Calculated properties

Compound  Symmetry  Theory  Remark  Theoretical band gap [eV]  measured
rhombohedral Ca2HgF6  R-3m  r2SCAN+rVV10  -  3.16  -
RbHgCl3  P4/mbm  HSE06 hybrid DFT  -  1.18  -
trigonal LiHoP2S6  P-31c  r2SCAN+rVV10  4f levels left out  2.60  -
hexagonal Hf5Ir3B  P6_3/mcm  r2SCAN+rVV10  -  0.00  -
cubic NaHfOsH6  F-43m  HSE06 hybrid DFT  -  0.00  -
CdGa2S4  P-42c  r2SCAN meta-GGA  -  2.53  CdGa2S4 (I-4): band gap = 3.44 eV (single crystal, photoelectric measurements)
hexagonal UNb2B6  P6/mmm  DFT (PBE)  -  0.00  -
monoclinic KInP2S7  C2  HSE06 hybrid DFT  -  3.20  -
Cs2ZrF6  Fm-3m  HSE06 hybrid DFT  -  9.28  -
K2Ba2OTe2  I4/mmm  HSE06 hybrid DFT  -  3.29  -
Cs2RaBaBr6  Fm-3m  G0W0 with spin-orbit coupling  -  6.76  -
orthorhombic HoIrB2  Pnma  DFT (PBE)  4f levels left out  0.00  -